Calculations on C24H28N2 (P-1) with r2SCAN+rVV10 yield a rate of change of the band gap with pressure of -199 meV/GPa, a theoretical band gap volume deformation potential of 2.31 eV, a theoretical dE_g^dir/d ln V of 1.84 eV and a bulk modulus of 11.6 GPa.